Calculated properties

At the GGA-PBE level, a (11-20) slab of AlB2-type LuSi$_{2}$ (slab thickness = 10.2 Å) shows a surface energy σ of 0.6 J m-2.
According to GGA-PBE, a (110) slab of Al$_{2}$CuNi (P4/mmm, #123) (slab thickness = 4.1 Å) (remark: doubtful: it includes the strain energy of another functional's geometry) has a surface energy σ of 1.3 J m-2.
At the PET-OMat-S (machine-learned potential) level, a (010) slab of NiPtSi$_{2}$ (Pmc2$_{1}$, #26) (slab thickness = 11.6 Å) shows a surface energy σ of 1.8 J m-2.
According to GGA-PBEsol, a (101) slab of tetragonal PtS (slab thickness = 12.1 Å) has a surface energy σ of 0.9 J m-2.
According to PBEsol+D3(BJ), a (11-20) slab of Ge$_{2}$PbSi (R3m, #160) (slab thickness = 6.3 Å) (remark: doubtful: it includes the strain energy of another functional's geometry) has a surface energy σ of 0.9 J m-2.
According to vdW-DF, a (110) slab of CsCl-type CoTi (slab thickness = 6.3 Å) (remark: doubtful: it includes the strain energy of another functional's geometry) has a surface energy σ of 1.9 J m-2.
According to GGA-PBE, a (010) slab of Mg$_{3}$Pb$_{2}$Se$_{6}$Sn (C2/m, #12) (slab thickness = 18.5 Å) has a surface energy σ of 0.4 J m-2.
At the MEAM (force field) level, the (110) surface of Mo (Im-3m) (17.6 Å film) shows a surface energy σ of 2.8 J m-2. Measurements on Mo (bcc, Im-3m) find a mean surface energy of 2.2 J/m².
According to DFT-LDA, a (10-10) slab of NiAs-type CuSn (slab thickness = 14.3 Å) (remark: doubtful: it includes the strain energy of another functional's geometry) has a surface energy σ of 1.0 J m-2.
At the GGA-PBE level, a (100) slab of Al$_{3}$As$_{2}$N (I-4m2, #119) (slab thickness = 5.6 Å) shows a surface energy σ of 0.8 J m-2.
At the SevenNet-l3i5 (machine-learned potential) level, a (100) slab of HfO$_{6}$Sr$_{2}$Zr (I4/m, #87) (slab thickness = 5.8 Å) shows a surface energy σ of 0.9 J m-2.
At the MACE-MPA-0 (machine-learned potential) level, a (010) slab of GeO$_{4}$Zr (Cmmm, #65) (slab thickness = 13.4 Å) shows a surface energy σ of 0.9 J m-2.
At the GGA-PBEsol level, a (100) slab of lautite (AsCuS) (Pnma, #62) (slab thickness = 11.3 Å) shows a surface energy σ of 0.5 J m-2.
At the SCAN level, the (10-10) surface of Al6SbAs5 (P31m) (6.1 Å film) (remark: doubtful: it includes the strain energy of another functional's geometry) shows a surface energy σ of 0.8 J m-2.
According to AM05, a (110) slab of epsilon-FeSi-type NiSi (slab thickness = 9.6 Å) has a surface energy σ of 1.4 J m-2.
At the GGA-PBEsol level, a (110) slab of Al$_{4}$Co$_{3}$Ru (P4/mmm, #123) (slab thickness = 8.1 Å) shows a surface energy σ of 2.5 J m-2.